First-principles data

[GGA-PBE] WMo [Cmmm], (010) surface, 4.5 Å film: DOS within ~0.2 eV of E_F = 1.062 states/eV per atom